We ran r²SCAN+rVV10 on a surface Ag atom (bonded to 9 Ag, and to Cl of the adsorbate; level with the adsorbate-free surface's top heavy atom; one of 3 alike) beside the adsorbed product of the step MoO2Cl2 → MoO2Cl* + Cl* on clean Ag(111) (coverage 0.87 × 10¹⁴ cm⁻²) (remark: the product may have lower forms) and found that its shortest bond length Ag-Ag is 2.84 Å, its longest bond length Ag-Ag is 3.02 Å and its bond length Ag-Cl (to the adsorbate) is 2.64 Å.